First-principles data

1. HCOOH* → COOH* + H* on ethylbenzene-precovered Ru(10$\bar{1}$5) (1.8 molecules/nm²), 1.69 nm² cell, PhEt: ethylbenzene: optB88-vdW//rev-vdW-DF2 (remark: the same calculation in rev-vdW-DF2 missed its lab check on clean surfaces' barriers; the saddle is mainly another motion than the bond's breaking) reverse activation barrier from the separately adsorbed products 0.77 eV
2. CH$_{3}$CH$_{2}$I(a) → C$_{2}$H$_{5}$(a) + I(a) on the Ir(111) surface with a preadsorbed chlorine density of 7.8 atoms/nm², simulation cell of 1.03 nm² in the surface plane: rev-vdW-DF2 (remark: this method missed its lab check on clean surfaces' barriers; the layer rearranges into a higher form than its reference, and a lower one may exist; the barrier may be too high, as the path starts above the reactants' lowest state; the search may have missed a lower arrangement of the layer; a lower path, on which other bonds change too, may exist) reverse activation barrier from the separately adsorbed products 1.83 eV
3. the reaction HCN* → CH* + N* on Si-terminated tetragonal WSi2(112) precovered with 12.1 N per nm², 1.24 nm² cell: rev-vdW-DF2 (remark: this method missed its lab check on clean surfaces' barriers; the surface itself rearranges; the layer rearranges into a higher form than its reference, and a lower one may exist; the layer has a lower arrangement that the search missed; the barrier may be too high, as the path starts above the reactants' lowest state; the saddle has no imaginary mode on a rigid slab; counts from the reactant's rearranged layer; the top may be too high, as its layer is in a higher form than the reactant's; may include a further rebuilding of the surface; a lower path, on which other bonds change too, may exist; the barrier may be too low, as DFT didn't follow the whole path) reverse activation barrier from the separately adsorbed products 2.24 eV
4. HCOOH(ads) → CHOH(ads) + O(ads) on Mo(321) at a N(CH$_{3}$)$_{2}$ precoverage of 3.6 nm⁻², simulation cell of 1.11 nm² in the surface plane: RPBE//rev-vdW-DF2 (remark: an adsorbed state may be short-lived) reverse activation barrier from the separately adsorbed products 1.25 eV
5. reaction SiHCl3* → SiHCl2* + Cl* on Si-terminated IrSi(011) (axes b < a < c) precovered with 2.5 CH2CHCH2 per nm², simulation cell of 1.57 nm² in the surface plane: RPBE//rev-vdW-DF2 (remark: the barrier may be too high, as the path starts above the reactants' lowest state; the layer rearranges into a higher form than its reference, and a lower one may exist; the saddle is mainly another motion than the bond's breaking; further bonds break past the saddle) reverse activation barrier from the separately adsorbed products 1.44 eV, energy of the transition state relative to the gas-phase reactant 1.51 eV
6. SiH$_{3}$Cl* → SiH$_{2}$Cl* + H* on CoSi(100) (Co/Si-terminated) with 1.3 nm⁻² of preadsorbed N,N'-diisopropylacetamidinate, 1.56 nm² cell, iPr-amd: N,N'-diisopropylacetamidinate: optB88-vdW//rev-vdW-DF2 (remark: the same calculation in rev-vdW-DF2 missed its lab check on clean surfaces' barriers) reverse activation barrier from the separately adsorbed products 0.45 eV, energy of the transition state relative to the gas-phase reactant -1.32 eV
7. reaction SiH$_{3}$Cl* → SiH$_{3}$* + Cl* on Ni-terminated δ-Ni$_{2}$Si(100) (axes b < a < c) precovered with 13.4 Si per nm², simulation cell of 1.05 nm² in the surface plane: optB88-vdW//rev-vdW-DF2 (remark: the same calculation in rev-vdW-DF2 missed its lab check on clean surfaces' barriers; the surface itself rearranges) reverse activation barrier from the separately adsorbed products 1.86 eV
8. elementary step AlH(CH$_{3}$)$_{2}$* → AlH(CH$_{3}$)* + CH$_{3}$* over the Al/Co termination of CoAl(110) after deposition of 14.3 Al atoms per nm², simulation cell of 0.91 nm² in the surface plane: optB88-vdW//rev-vdW-DF2 (remark: the same calculation in rev-vdW-DF2 missed its lab check on clean surfaces' barriers) reverse activation barrier from the separately adsorbed products 0.37 eV, energy of the transition state relative to the gas-phase reactant -1.62 eV
9. reaction AlH(CH3)2* → AlH(CH3)* + CH3* on Al/Ni-terminated NiAl(110) precovered with 2.4 dmap per nm², 1.64 nm² cell, dmap: 1-dimethylamino-2-propoxide: r2SCAN+rVV10//rev-vdW-DF2 (remark: the same calculation in rev-vdW-DF2 missed its lab check on clean surfaces' barriers; the layer rearranges into a lower form than its reference; the layer has a lower arrangement that the search missed) reverse activation barrier from the separately adsorbed products 1.23 eV
10. SiH$_{4}$* → SiH$_{3}$* + H* on NiSi$_{2}$(111), Si-terminated, 1.7 PF$_{3}$ nm⁻² precoverage, simulation cell of 1.15 nm² in the surface plane: rev-vdW-DF2 (remark: this method missed its lab check on clean surfaces' barriers; an adsorbed state may be short-lived) reverse activation barrier from the separately adsorbed products 1.53 eV
11. SiH$_{3}$CH$_{3}$* → SiH$_{2}$CH$_{3}$* + H* on I-precovered, Si-terminated tetragonal MoSi$_{2}$(112) (5.6 I/nm²), simulation cell of 1.24 nm² in the surface plane: r2SCAN+rVV10//rev-vdW-DF2 (remark: the same calculation in rev-vdW-DF2 missed its lab check on clean surfaces' barriers; the layer rearranges into a higher form than its reference, and a lower one may exist; the surface itself rearranges; the barrier may be far too high, as the path may not begin at the reactant's lowest pose; the search may have missed a lower arrangement of the layer) reverse activation barrier from the separately adsorbed products 1.05 eV
12. reaction Si3H8* → SiH3SiH2* + SiH3* on Ru/Si-terminated CsCl-type RuSi(110) precovered with 3.1 PF3 per nm², simulation cell of 0.97 nm² in the surface plane: RPBE//rev-vdW-DF2 (remark: an adsorbate has partly split; the saddle has no imaginary mode on a rigid slab; the barrier may be too low, as DFT didn't follow the whole path) reverse activation barrier from the separately adsorbed products 2.08 eV